When GaZnCuTi [#47] is calculated with MS-B86bl, the formation energy is -0.30 eV/atom.

When Rh2Cl2IBr3 [#1] is calculated with rVV10, the formation energy is -0.75 eV/atom.

We ran SevenNet-l3i5 (machine-learned potential) on CoWZrSi2 [#119] and found that its formation energy is -0.48 eV/atom.

We ran PET-OMAD-S (machine-learned potential) on Zn7Se4S2Te [Cm] and found that its formation energy is -0.66 eV/atom.

When antiperovskite La3InO [Pm-3m] is calculated with r²SCAN, the formation energy is -1.60 eV/atom.

We ran r²SCAN on Ge2Si5C [#35] and found that its formation energy is 0.23 eV/atom.

When ZnC2N2S2 [#12] is calculated with HSE06 (remark: doubtful: it includes the strain energy of another functional's geometry), the formation energy is 0.08 eV/atom.

When Al2CuAgTe4 [#121] is calculated with PET-OMAD-S (machine-learned potential), the formation energy is -0.26 eV/atom.

We ran r²SCAN on A15 PtNb3 [#223] and found that its formation energy is -0.47 eV/atom.

We ran LDA on Au2CaSrP2 [#164] (remark: doubtful: it includes the strain energy of another functional's geometry) and found that its formation energy is -0.96 eV/atom.

We ran HSE06 on TiW3C4 [#187] (remark: doubtful: it includes the strain energy of another functional's geometry) and found that its formation energy is -0.21 eV/atom.

When Mg2AsN3 [#36] is calculated with LDA, the formation energy is -0.75 eV/atom.

We ran PET-MAD-S 1.6 (machine-learned potential) on AlZn2AgSe3S [#8] and found that its formation energy is -0.83 eV/atom.

We ran r²SCAN on HgCd5Se3Te3 [#156] and found that its formation energy is -0.57 eV/atom.

We ran HSE06 on β-SrGeP2O8 and found that its formation energy is -2.45 eV/atom.

When NbInO3 [#160] is calculated with RPA@r2SCAN, the formation energy is -2.12 eV/atom.